{"formula": "W diffusion along the Σ13 (510)[001] symmetric tilt grain boundary in bcc Mo", "xc": "r2SCAN", "remark": "this method missed its lab check", "segregation energy from its most stable site in bulk Mo (negative if bound) [eV]": 0.00}